DFT results

Sc3Cu2Zn7 [R-3m]
functional: DFT (r2SCAN)
interband contribution to ε_2 at 3 eV: 11
interband contribution to ε_2 at 5 eV: 11

Sr3YAl8 [R3m]
functional: DFT (r2SCAN)
interband contribution to ε_2 at 3 eV: 12
interband contribution to ε_2 at 5 eV: 5.3

Sc6Mg5Ag [Cmmm]
functional: DFT (r2SCAN)
interband contribution to ε_2 at 0.5 eV: 40
interband contribution to ε_2 at 0.75 eV: 27
interband contribution to ε_2 at 1 eV: 20
interband contribution to ε_2 at 1.25 eV: 20
interband contribution to ε_2 at 1.5 eV: 21
interband contribution to ε_2 at 2 eV: 16

Sr2Pt3ZnAl4 [P-4m2]
functional: DFT (r2SCAN)
interband contribution to ε_2 at 0.5 eV: 90
interband contribution to ε_2 at 0.75 eV: 58
interband contribution to ε_2 at 1 eV: 34
interband contribution to ε_2 at 1.25 eV: 31
interband contribution to ε_2 at 1.5 eV: 20
interband contribution to ε_2 at 2 eV: 14

SrAuGe [P63/mmc]
functional: DFT (r2SCAN)
interband contribution to ε_2 at 3 eV: 3.2
interband contribution to ε_2 at 5 eV: 5.8

ScTiS [P4/nmm]
functional: DFT (r2SCAN)
interband contribution to ε_2 at 0.5 eV: 18
interband contribution to ε_2 at 0.75 eV: 34
interband contribution to ε_2 at 1 eV: 26
interband contribution to ε_2 at 1.25 eV: 22
interband contribution to ε_2 at 1.5 eV: 17
interband contribution to ε_2 at 2 eV: 11

CaCoZnP [P4/nmm]
functional: DFT (r2SCAN)
interband contribution to ε_2 at 0.5 eV: 54
interband contribution to ε_2 at 0.75 eV: 52
interband contribution to ε_2 at 1 eV: 39
interband contribution to ε_2 at 1.25 eV: 22
interband contribution to ε_2 at 1.5 eV: 13
interband contribution to ε_2 at 2 eV: 9.2

ScZrCo2 [P4/mmm]
functional: DFT (r2SCAN)
interband contribution to ε_2 at 3 eV: 19
interband contribution to ε_2 at 5 eV: 11

Sr2Pd3Ag [P63/mmc]
functional: DFT (r2SCAN)
interband contribution to ε_2 at 0.5 eV: 32
interband contribution to ε_2 at 0.75 eV: 41
interband contribution to ε_2 at 1 eV: 27
interband contribution to ε_2 at 1.25 eV: 23
interband contribution to ε_2 at 1.5 eV: 20
interband contribution to ε_2 at 2 eV: 17

HfNi2Pt [Cmcm]
functional: DFT (r2SCAN)
interband contribution to ε_2 at 3 eV: 20
interband contribution to ε_2 at 5 eV: 10

MgAg2Ga [Fm-3m]
functional: DFT (r2SCAN)
interband contribution to ε_2 at 3 eV: 18
interband contribution to ε_2 at 5 eV: 2.3

Ta6MnRu [I4/mmm]
functional: DFT (r2SCAN)
interband contribution to ε_2 at 0.5 eV: 41
interband contribution to ε_2 at 0.75 eV: 43
interband contribution to ε_2 at 1 eV: 31
interband contribution to ε_2 at 1.25 eV: 32
interband contribution to ε_2 at 1.5 eV: 31
interband contribution to ε_2 at 2 eV: 23

Sr2Au2Ge3 [Cmcm]
functional: DFT (r2SCAN)
interband contribution to ε_2 at 0.5 eV: 25
interband contribution to ε_2 at 0.75 eV: 16
interband contribution to ε_2 at 1 eV: 19
interband contribution to ε_2 at 1.25 eV: 16
interband contribution to ε_2 at 1.5 eV: 14
interband contribution to ε_2 at 2 eV: 18

Ir3Sn2Ge2 [C2/m]
functional: DFT (r2SCAN)
interband contribution to ε_2 at 3 eV: 13
interband contribution to ε_2 at 5 eV: 11

Zr3Ni2PdZn3 [P-62m]
functional: DFT (r2SCAN)
interband contribution to ε_2 at 0.5 eV: 103
interband contribution to ε_2 at 0.75 eV: 38
interband contribution to ε_2 at 1 eV: 24
interband contribution to ε_2 at 1.25 eV: 19
interband contribution to ε_2 at 1.5 eV: 18
interband contribution to ε_2 at 2 eV: 28

YMgRu [P-62m]
functional: DFT (r2SCAN)
interband contribution to ε_2 at 3 eV: 13
interband contribution to ε_2 at 5 eV: 4.7

MnFeAl2 [P4/mmm]
functional: DFT (r2SCAN)
interband contribution to ε_2 at 3 eV: 16
interband contribution to ε_2 at 5 eV: 12

Y2Ga2Al [P4/mbm]
functional: DFT (r2SCAN)
interband contribution to ε_2 at 3 eV: 13
interband contribution to ε_2 at 5 eV: 7.8

Sc4IrAg3 [R-3m]
functional: DFT (r2SCAN)
interband contribution to ε_2 at 0.5 eV: 75
interband contribution to ε_2 at 0.75 eV: 34
interband contribution to ε_2 at 1 eV: 17
interband contribution to ε_2 at 1.25 eV: 13
interband contribution to ε_2 at 1.5 eV: 10
interband contribution to ε_2 at 2 eV: 8.9

Sc3Rh2Al9 [Immm]
functional: DFT (r2SCAN)
interband contribution to ε_2 at 0.5 eV: 32
interband contribution to ε_2 at 0.75 eV: 39
interband contribution to ε_2 at 1 eV: 35
interband contribution to ε_2 at 1.25 eV: 37
interband contribution to ε_2 at 1.5 eV: 33
interband contribution to ε_2 at 2 eV: 22

Mg2Pd4AuSb [R-3m]
functional: DFT (r2SCAN)
interband contribution to ε_2 at 0.5 eV: 103
interband contribution to ε_2 at 0.75 eV: 31
interband contribution to ε_2 at 1 eV: 16
interband contribution to ε_2 at 1.25 eV: 12
interband contribution to ε_2 at 1.5 eV: 11
interband contribution to ε_2 at 2 eV: 8.7

PtRhSe4 [P2/m]
functional: r²SCAN+rVV10
interband contribution to ε_2 at 0.5 eV: 8.6
interband contribution to ε_2 at 0.75 eV: 20
interband contribution to ε_2 at 1 eV: 30
interband contribution to ε_2 at 1.25 eV: 22
interband contribution to ε_2 at 1.5 eV: 18
interband contribution to ε_2 at 2 eV: 19

SrPdGa3 [Cmcm]
functional: DFT (r2SCAN)
interband contribution to ε_2 at 3 eV: 10
interband contribution to ε_2 at 5 eV: 6.2

BaMg2PdGa [P4/mmm]
functional: DFT (r2SCAN)
interband contribution to ε_2 at 0.5 eV: 18
interband contribution to ε_2 at 0.75 eV: 18
interband contribution to ε_2 at 1 eV: 19
interband contribution to ε_2 at 1.25 eV: 15
interband contribution to ε_2 at 1.5 eV: 14
interband contribution to ε_2 at 2 eV: 19